Computed values

We ran HSE06 on Si on La's site next to Si on La's site in hexagonal La2O3 in P-3m1 (in its lowest form at each charge) (remark: not checked against measurements) and found that its hydrostatic strain-induced shift in formation energy for charge state q = 0 at ΔV/V = -1.5% is -75 meV, its hydrostatic strain-induced shift in formation energy for charge state q = 0 at ΔV/V = +1.5% is 34 meV, its strain-induced shift in formation energy under -2% in-plane biaxial strain on (001), charge state q = 0 is -744 meV, its strain-induced shift in formation energy under +2% in-plane biaxial strain on (001), charge state q = 0 is 375 meV, its formation enthalpy change of the defect in charge state 0 with uniaxial loading along [100] to -1% strain, preferred orientation is -92 meV and its formation enthalpy change of the defect in charge state 0 with uniaxial loading along [100] to +1% strain, preferred orientation is -13 meV.
When Be on Ga's site next to Ge on Ga's site in wurtzite GaN in P63mc (in its lowest form at each charge) is calculated with HSE06 (remark: not checked against measurements), the hydrostatic strain-induced shift in formation energy for charge state q = 0 at ΔV/V = -1.5% is -162 meV, the hydrostatic strain-induced shift in formation energy for charge state q = 0 at ΔV/V = +1.5% is 153 meV, the strain-induced shift in formation energy under -2% in-plane biaxial strain on (001), charge state q = 0 is -365 meV, the strain-induced shift in formation energy under +2% in-plane biaxial strain on (001), charge state q = 0 is 316 meV, the formation enthalpy change of the defect in charge state 0 with uniaxial loading along [100] to -1% strain, preferred orientation is -60 meV and the formation enthalpy change of the defect in charge state 0 with uniaxial loading along [100] to +1% strain, preferred orientation is 56 meV.
When a Ga–N defect pair (Ga$_\text{Si}$–N$_\text{O}$) in quartz (O$_{2}$Si) in P3$_{2}$21 (most stable configuration of each charge state) is calculated with HSE06 (remark: the supercell may bias an open shell's anisotropy; not checked against measurements), the ΔE^f (q = -1, E$_{F}$ = E$_{v}$, hydrostatic, ΔV/V$_{0}$ = -1.5%) is 38 meV, the ΔE^f (q = -1, E$_{F}$ = E$_{v}$, hydrostatic, ΔV/V$_{0}$ = +1.5%) is -38 meV, the E$_{form}$(ε$_{biax}$ = -2%) − E$_{form}$(ε$_{biax}$ = 0), (001) plane, q = -1, E$_{F}$ = E$_{V}$ is 114 meV, the E$_{form}$(ε$_{biax}$ = +2%) − E$_{form}$(ε$_{biax}$ = 0), (001) plane, q = -1, E$_{F}$ = E$_{V}$ is -123 meV, the strain-induced shift in formation energy for the lowest-energy defect orientation, uniaxial stress along [100], -1% strain, q = -1, E$_{F}$ = E$_{VBM}$ is 9 meV and the strain-induced shift in formation energy for the lowest-energy defect orientation, uniaxial stress along [100], +1% strain, q = -1, E$_{F}$ = E$_{VBM}$ is -55 meV.
When an Ag–Li defect pair (Ag$_\text{Zn}$–Li$_\text{Zn}$) in B4 OZn (most stable configuration of each charge state) is calculated with HSE06 (remark: not checked against measurements), the ΔE^f (q = -1, E$_{F}$ = E$_{v}$, hydrostatic, ΔV/V$_{0}$ = -1.5%) is 31 meV, the ΔE^f (q = -1, E$_{F}$ = E$_{v}$, hydrostatic, ΔV/V$_{0}$ = +1.5%) is -42 meV, the E$_{form}$(ε$_{biax}$ = -2%) − E$_{form}$(ε$_{biax}$ = 0), (001) plane, q = -1, E$_{F}$ = E$_{V}$ is -30 meV, the strain-induced shift in formation energy for the lowest-energy defect orientation, uniaxial stress along [100], -1% strain, q = -1, E$_{F}$ = E$_{VBM}$ is -19 meV and the strain-induced shift in formation energy for the lowest-energy defect orientation, uniaxial stress along [100], +1% strain, q = -1, E$_{F}$ = E$_{VBM}$ is -24 meV.
We ran HSE06 on Ga on Si's site next to Ga on Si's site in 4H-SiC in P63mc (in its lowest form at each charge) (remark: the pair may not be bound; not checked against measurements) and found that its ΔE^f (q = -2, E$_{F}$ = E$_{v}$, hydrostatic, ΔV/V$_{0}$ = -1.5%) is 207 meV, its ΔE^f (q = -2, E$_{F}$ = E$_{v}$, hydrostatic, ΔV/V$_{0}$ = +1.5%) is -205 meV, its E$_{form}$(ε$_{biax}$ = -2%) − E$_{form}$(ε$_{biax}$ = 0), (001) plane, q = -2, E$_{F}$ = E$_{V}$ is 338 meV, its E$_{form}$(ε$_{biax}$ = +2%) − E$_{form}$(ε$_{biax}$ = 0), (001) plane, q = -2, E$_{F}$ = E$_{V}$ is -677 meV, its strain-induced shift in formation energy for the lowest-energy defect orientation, uniaxial stress along [100], -1% strain, q = -2, E$_{F}$ = E$_{VBM}$ is -43 meV and its strain-induced shift in formation energy for the lowest-energy defect orientation, uniaxial stress along [100], +1% strain, q = -2, E$_{F}$ = E$_{VBM}$ is -174 meV.
We ran HSE06 on an Al–Be defect pair (Al$_\text{C}$–Be$_\text{C}$) in cubic C in Fd$\bar{3}$m (most stable configuration of each charge state) and found that its ΔE^f (q = +1, E$_{F}$ = E$_{v}$, hydrostatic, ΔV/V$_{0}$ = -1.5%) is 410 meV, its ΔE^f (q = +1, E$_{F}$ = E$_{v}$, hydrostatic, ΔV/V$_{0}$ = +1.5%) is -406 meV, its strain-induced change in formation energy of the defect in charge state +1 with the Fermi level at the valence band maximum, most favourable orientation, (001) biaxial strain of -2% is 1061 meV, its strain-induced change in formation energy of the defect in charge state +1 with the Fermi level at the valence band maximum, most favourable orientation, (001) biaxial strain of +2% is -742 meV, its strain-induced shift in formation energy for the lowest-energy defect orientation, uniaxial stress along [110], -1% strain, q = +1, E$_{F}$ = E$_{VBM}$ is 204 meV and its strain-induced shift in formation energy for the lowest-energy defect orientation, uniaxial stress along [110], +1% strain, q = +1, E$_{F}$ = E$_{VBM}$ is -259 meV.
We ran HSE06 on Au on Si's site next to Te on Si's site in diamond cubic Si in Fd-3m (in its lowest form at each charge) and found that its ΔE^f (q = -1, E$_{F}$ = E$_{v}$, hydrostatic, ΔV/V$_{0}$ = -1.5%) is 147 meV, its ΔE^f (q = -1, E$_{F}$ = E$_{v}$, hydrostatic, ΔV/V$_{0}$ = +1.5%) is -144 meV, its strain-induced shift in formation energy for the lowest-energy defect orientation, uniaxial stress along [110], -1% strain, q = -1, E$_{F}$ = E$_{VBM}$ is -25 meV and its strain-induced shift in formation energy for the lowest-energy defect orientation, uniaxial stress along [110], +1% strain, q = -1, E$_{F}$ = E$_{VBM}$ is -105 meV.
We ran HSE06 on an Al–Ga defect pair (Al$_\text{Ge}$–Ga$_\text{Ge}$) in rutile GeO$_{2}$ in P4$_{2}$/mnm (most stable configuration of each charge state) (remark: the supercell may bias an open shell's anisotropy; not checked against measurements) and found that its ΔE^f (q = -1, E$_{F}$ = E$_{v}$, hydrostatic, ΔV/V$_{0}$ = -1.5%) is 75 meV, its ΔE^f (q = -1, E$_{F}$ = E$_{v}$, hydrostatic, ΔV/V$_{0}$ = +1.5%) is -75 meV, its E$_{form}$(ε$_{biax}$ = -2%) − E$_{form}$(ε$_{biax}$ = 0), (001) plane, q = -1, E$_{F}$ = E$_{V}$ is 132 meV, its E$_{form}$(ε$_{biax}$ = +2%) − E$_{form}$(ε$_{biax}$ = 0), (001) plane, q = -1, E$_{F}$ = E$_{V}$ is -93 meV, its formation energy relative to the unstrained crystal at -1% strain under [100] uniaxial stress, charge -1, Fermi energy at the valence band edge is 22 meV and its formation energy relative to the unstrained crystal at +1% strain under [100] uniaxial stress, charge -1, Fermi energy at the valence band edge is -10 meV.
We ran HSE06 on a C–Cu defect pair (C$_\text{O}$–Cu$_\text{i}$) in α-Al$_{2}$O$_{3}$ (most stable configuration of each charge state) (remark: the spin is unsure; the supercell may bias an open shell's anisotropy; not checked against measurements) and found that its ΔE^f (q = +1, E$_{F}$ = E$_{v}$, hydrostatic, ΔV/V$_{0}$ = -1.5%) is 367 meV, its ΔE^f (q = +1, E$_{F}$ = E$_{v}$, hydrostatic, ΔV/V$_{0}$ = +1.5%) is -356 meV, its E$_{form}$(ε$_{biax}$ = -2%) − E$_{form}$(ε$_{biax}$ = 0), (001) plane, q = +1, E$_{F}$ = E$_{V}$ is 485 meV, its E$_{form}$(ε$_{biax}$ = +2%) − E$_{form}$(ε$_{biax}$ = 0), (001) plane, q = +1, E$_{F}$ = E$_{V}$ is -254 meV, its strain-induced shift in formation energy for the lowest-energy defect orientation, uniaxial stress along [100], -1% strain, q = +1, E$_{F}$ = E$_{VBM}$ is 72 meV and its strain-induced shift in formation energy for the lowest-energy defect orientation, uniaxial stress along [100], +1% strain, q = +1, E$_{F}$ = E$_{VBM}$ is -54 meV.
We ran HSE06 on As on Ga's site in zinc-blende GaP in F-43m (in its lowest form at each charge) (remark: the same atoms are lower as another defect; not checked against measurements) and found that its ΔE^f (q = +2, E$_{F}$ = E$_{v}$, hydrostatic, ΔV/V$_{0}$ = -1.5%) is 34 meV, its ΔE^f (q = +2, E$_{F}$ = E$_{v}$, hydrostatic, ΔV/V$_{0}$ = +1.5%) is -33 meV, its E$_{form}$(ε$_{biax}$ = -2%) − E$_{form}$(ε$_{biax}$ = 0), (001) plane, q = +2, E$_{F}$ = E$_{V}$ is 209 meV, its E$_{form}$(ε$_{biax}$ = +2%) − E$_{form}$(ε$_{biax}$ = 0), (001) plane, q = +2, E$_{F}$ = E$_{V}$ is 219 meV, its formation energy relative to the unstrained crystal at -1% strain under [110] uniaxial stress, charge +2, Fermi energy at the valence band edge is 132 meV and its formation energy relative to the unstrained crystal at +1% strain under [110] uniaxial stress, charge +2, Fermi energy at the valence band edge is 54 meV.
When a N–Zn defect pair (N$_\text{O}$–Zn$_\text{In}$) in bixbyite In$_{2}$O$_{3}$ in Ia$\bar{3}$ (most stable configuration of each charge state) is calculated with HSE06 (remark: the supercell may bias an open shell's anisotropy; not checked against measurements), the ΔE^f (q = +3, E$_{F}$ = E$_{v}$, hydrostatic, ΔV/V$_{0}$ = -1.5%) is 174 meV, the ΔE^f (q = +3, E$_{F}$ = E$_{v}$, hydrostatic, ΔV/V$_{0}$ = +1.5%) is -184 meV, the strain-induced change in formation energy of the defect in charge state +3 with the Fermi level at the valence band maximum, most favourable orientation, (001) biaxial strain of -2% is 152 meV, the strain-induced change in formation energy of the defect in charge state +3 with the Fermi level at the valence band maximum, most favourable orientation, (001) biaxial strain of +2% is -285 meV, the strain-induced shift in formation energy for the lowest-energy defect orientation, uniaxial stress along [110], -1% strain, q = +3, E$_{F}$ = E$_{VBM}$ is 1 meV and the strain-induced shift in formation energy for the lowest-energy defect orientation, uniaxial stress along [110], +1% strain, q = +3, E$_{F}$ = E$_{VBM}$ is -76 meV.
We ran HSE06 on a Si–vacancy defect pair (Si$_\text{As}$–V$_\text{Ga}$) in zinc-blende AsGa in F$\bar{4}$3m (most stable configuration of each charge state) (remark: the pair may not be bound) and found that its ΔE^f (q = -3, E$_{F}$ = E$_{v}$, hydrostatic, ΔV/V$_{0}$ = -1.5%) is -100 meV, its ΔE^f (q = -3, E$_{F}$ = E$_{v}$, hydrostatic, ΔV/V$_{0}$ = +1.5%) is 76 meV, its strain-induced change in formation energy of the defect in charge state -3 with the Fermi level at the valence band maximum, most favourable orientation, (001) biaxial strain of -2% is -442 meV, its strain-induced shift in formation energy for the lowest-energy defect orientation, uniaxial stress along [110], -1% strain, q = -3, E$_{F}$ = E$_{VBM}$ is -240 meV and its strain-induced shift in formation energy for the lowest-energy defect orientation, uniaxial stress along [110], +1% strain, q = -3, E$_{F}$ = E$_{VBM}$ is -93 meV.
We ran HSE06 on a Hf–Hf defect pair (Hf$_\text{Al}$–Hf$_\text{Al}$) in wurtzite AlN (most stable configuration of each charge state) (remark: not checked against measurements) and found that its ΔE^f (q = -1, E$_{F}$ = E$_{v}$, hydrostatic, ΔV/V$_{0}$ = -1.5%) is 385 meV, its ΔE^f (q = -1, E$_{F}$ = E$_{v}$, hydrostatic, ΔV/V$_{0}$ = +1.5%) is -395 meV, its E$_{form}$(ε$_{biax}$ = -2%) − E$_{form}$(ε$_{biax}$ = 0), (001) plane, q = -1, E$_{F}$ = E$_{V}$ is 1137 meV, its E$_{form}$(ε$_{biax}$ = +2%) − E$_{form}$(ε$_{biax}$ = 0), (001) plane, q = -1, E$_{F}$ = E$_{V}$ is -1227 meV, its strain-induced shift in formation energy for the lowest-energy defect orientation, uniaxial stress along [100], -1% strain, q = -1, E$_{F}$ = E$_{VBM}$ is 181 meV and its strain-induced shift in formation energy for the lowest-energy defect orientation, uniaxial stress along [100], +1% strain, q = -1, E$_{F}$ = E$_{VBM}$ is -239 meV.
We ran HSE06 on a B–Li defect pair (B$_\text{Be}$–Li$_\text{Be}$) in α-BeO (most stable configuration of each charge state) (remark: not checked against measurements) and found that its ΔE^f (q = +1, E$_{F}$ = E$_{v}$, hydrostatic, ΔV/V$_{0}$ = -1.5%) is 60 meV, its ΔE^f (q = +1, E$_{F}$ = E$_{v}$, hydrostatic, ΔV/V$_{0}$ = +1.5%) is -62 meV, its E$_{form}$(ε$_{biax}$ = -2%) − E$_{form}$(ε$_{biax}$ = 0), (001) plane, q = +1, E$_{F}$ = E$_{V}$ is 127 meV, its E$_{form}$(ε$_{biax}$ = +2%) − E$_{form}$(ε$_{biax}$ = 0), (001) plane, q = +1, E$_{F}$ = E$_{V}$ is -78 meV, its strain-induced shift in formation energy for the lowest-energy defect orientation, uniaxial stress along [100], -1% strain, q = +1, E$_{F}$ = E$_{VBM}$ is -8 meV and its strain-induced shift in formation energy for the lowest-energy defect orientation, uniaxial stress along [100], +1% strain, q = +1, E$_{F}$ = E$_{VBM}$ is -26 meV.
We ran HSE06 on a Hf–N defect pair (Hf$_\text{Ga}$–N$_\text{O}$) in monoclinic Ga$_{2}$O$_{3}$ (most stable configuration of each charge state) (remark: not checked against measurements) and found that its hydrostatic strain-induced shift in formation energy for charge state q = 0 at ΔV/V = -1.5% is 181 meV, its hydrostatic strain-induced shift in formation energy for charge state q = 0 at ΔV/V = +1.5% is -175 meV, its strain-induced shift in formation energy under -2% in-plane biaxial strain on (001), charge state q = 0 is 361 meV, its strain-induced shift in formation energy under +2% in-plane biaxial strain on (001), charge state q = 0 is -341 meV, its strain-induced shift in formation energy for charge state q = 0, uniaxial stress along [100], ε = -1% is 43 meV and its strain-induced shift in formation energy for charge state q = 0, uniaxial stress along [100], ε = +1% is -40 meV.
When a Hf–Hf defect pair (Hf$_\text{Si}$–Hf$_\text{Si}$) in beta-N$_{4}$Si$_{3}$ in P6$_{3}$/m (most stable configuration of each charge state) is calculated with HSE06 (remark: not checked against measurements), the ΔE^f (q = -2, E$_{F}$ = E$_{v}$, hydrostatic, ΔV/V$_{0}$ = -1.5%) is 579 meV, the E$_{form}$(ε$_{biax}$ = -2%) − E$_{form}$(ε$_{biax}$ = 0), (001) plane, q = -2, E$_{F}$ = E$_{V}$ is 867 meV, the strain-induced shift in formation energy for the lowest-energy defect orientation, uniaxial stress along [100], -1% strain, q = -2, E$_{F}$ = E$_{VBM}$ is 32 meV and the strain-induced shift in formation energy for the lowest-energy defect orientation, uniaxial stress along [100], +1% strain, q = -2, E$_{F}$ = E$_{VBM}$ is -189 meV.